First-principles data

* K₃BeH₅ in I4/mcm: DFT (r2SCAN) ab-plane hole mass 2.2 mₑ, hole effective mass along c 1.2 mₑ